Computed values

Compound	Symmetry	System	Method	Remark	Result
monoclinic NiAg2Hg	C2/m	-	PBE	-	density of states within about 0.2 eV of the Fermi energy 0.462 states/eV per atom; average electron speed at the Fermi level 6.488 10⁵ m/s
hexagonal TaHfC2	P-6m2	-	LAK	-	density of states within about 0.2 eV of the Fermi energy 0.556 states/eV per atom; average electron speed at the Fermi level 3.896 10⁵ m/s
B1 indium nitride	-	-	LDA	doubtful	density of states within about 0.2 eV of the Fermi energy 0.031 states/eV per atom
Cu2NiSn	Amm2	+2.25% uniaxial strain along [100]	PBEsol	-	density of states within about 0.2 eV of the Fermi energy 0.423 states/eV per atom; total energy per atom referenced to zero strain 3.510 meV/atom; uniaxial normal stress (compression negative) 3.818 GPa
orthorhombic Ti2Pd3	Cmcm	-	PBEsol	-	density of states within about 0.2 eV of the Fermi energy 0.804 states/eV per atom
hexagonal Pt2Ge	P63/mmc	-	PBEsol	-	density of states within about 0.2 eV of the Fermi energy 0.558 states/eV per atom
CaCu5-type LaCu5	-	-	MS2	-	density of states within about 0.2 eV of the Fermi energy 0.648 states/eV per atom
tetragonal BaPbRu2O6	I-42m	-	PBE	-	density of states within about 0.2 eV of the Fermi energy 0.434 states/eV per atom; DOS spin polarization near EF -24.15 %; largest single-site spin moment (m_max) 1.290 μB
orthorhombic CoPd3Ni2	Amm2	+3% isotropic strain within the (001) plane	PBE	-	density of states within about 0.2 eV of the Fermi energy 1.476 states/eV per atom; DOS spin polarization near EF -78.30 %; largest single-site spin moment (m_max) 2.063 μB; total energy per atom referenced to zero strain 18.27 meV/atom; mean in-plane stress σ∥ (positive = tensile) 7.136 GPa
TiPtSi2	P21/m	-	WC	-	density of states within about 0.2 eV of the Fermi energy 0.325 states/eV per atom
trigonal TaWN2	P3m1	-2% strain applied along the [0001] axis	PBE	-	density of states within about 0.2 eV of the Fermi energy 0.698 states/eV per atom; average electron speed at the Fermi level 3.005 10⁵ m/s; total energy per atom referenced to zero strain 4.406 meV/atom; uniaxial normal stress (compression negative) -5.702 GPa
LiMg2	P63/mmc	-	PBEsol	doubtful	density of states within about 0.2 eV of the Fermi energy 0.382 states/eV per atom